First-principles data

formula; case; theory; result
NH2 adsorbed on GaN(10-10), with one F on each top Ga and one H on each top N; molecular adsorption, coverage 1.01 nm⁻²; r2SCAN+rVV10; "d_min(H···N) for N-H···N hydrogen bonds donated by the surface 2.28 angstrom; maximum adsorption-induced N–H bond length change -0.002 angstrom"
O3 on α-Al2O3(0001) chlorinated to 5.1 terminal Cl per nm², with 5.1 bridging OH per nm²; molecular adsorption, coverage 0.73 nm⁻²; r2SCAN+rVV10; "d_min(H···O) for O-H···O hydrogen bonds donated by the surface 1.76 angstrom; largest change in O-O bond length on adsorption 0.026 angstrom"